First-principles data

## Rb5Co2O4 (P-1, no. 2), Fe substituting for Co (3-fold site), site fraction 1/8
HSE06 hybrid DFT results
computed gap between filled and empty levels: 2.287 eV
net spin moment of the cell: 21 μB
largest spin moment on one atom: 3.283 μB

## SrAg2GaSi, film with its surfaces parallel to the (100) planes, ≈9-Å-thick layer with the outermost Ag substituted by Au, indices in the ordered crystal's lattice basis
GGA-PBEsol results
mean distance to the nearest neighbour: 2.615 Å
height between the outermost atoms: 6.762 Å
distance from a replaced site to the nearest atom of the rest of the film: 2.380 Å